product adduct in the gas-phase ligand-exchange reaction of TaH(CH₃)₂Cl₂ with BH₃ to give TaH₂(CH₃)Cl₂ and BH₂CH₃, in the singlet electronic state / ωB97X-D3(BJ) / Ta-H Mayer bond order (longer additional bond between the two reactants): 0.22 / total Hirshfeld charge on the first reactant's atoms: 0.05 e